[GGA-PBEsol] Co3ZrHf2 (P4/mmm, tetragonal), (110) slab, 4.4 Å film: theoretical band gap = 0.00 eV
[HSE06 hybrid DFT] ZnTl2F4 (I4/mmm, tetragonal), (100) slab, 6.2 Å film: theoretical band gap = 3.97 eV